At the r2SCAN+rVV10 level, the band of the antisymmetric B-H stretch of BH2 bonded to two Si (one mode per cell) at the reacting site after the step BH3(g) + H* → BH2* + H2(g) (at a surface Si atom) on hydrogen-terminated Si(001) 2×1 surface (slab model with a cell area of 2.4 nm²) (remark: the product may have lower forms) shows a mean bond distance of the stretching bonds of 1.206 Å and a Cartesian spring constant between the bonded atoms along the internuclear axis of 20.1 eV/Å².
At the PBEsol level, the band of the C-O stretch of CO bonded to Mo (the higher in wavenumber of 2 such; one mode per cell) at the reacting site after the step Mo(CO)6 → Mo(CO)5* + CO on α-cristobalite SiO2(101) surface with 4.9 single silanol groups per nm² (slab model with a cell area of 1.6 nm²) (remark: the product may have lower forms) shows a mean bond distance of the stretching bonds of 1.156 Å.
At the r2SCAN+rVV10 level, the band of the symmetric N-H stretch of weakly hydrogen-bonded NH2 bonded to Si (3 modes per cell) at the reacting site before the step N-H* + HfCp(NMe2)3 → N-Hf(C5H5)(NMe2)2* + HNMe2 on β-Si3N4(0001) with 6.0 NH2 and 6.0 NH per nm² (1.5 nm² cell) shows a mean bond distance of the stretching bonds of 1.011 Å, a Cartesian spring constant between the bonded atoms along the internuclear axis of 41.8 eV/Å² and a H···N H-bond distance of 2.24 Å.